First-principles data

ScPd2Cu (space group I4/mmm) was studied in MACE-MPA-0 (machine-learned potential), where its bulk modulus equals 129 GPa.
Within DFT-HSE06, Ta₉Pd₂₅Si₂ (space group Cm) (small pair separation) (remark: doubtful: it includes the strain energy of another functional's geometry) is found to have a pair binding energy (negative = bound) of 1.099 eV.
Within SOGGA, the (10-10) surface of YbZnSn (space group P63mc) (11.9 Å film) (remark: doubtful) is found to have a DOS within ~0.2 eV of EF of 0.463 states/eV per atom.
A (112̄0) slab of BaSiF₆ (space group R3̄m) (film 14.4 angstroms in thickness) was studied in DFT-PBEsol, where its surface energy per unit area equals 0.25 J m⁻².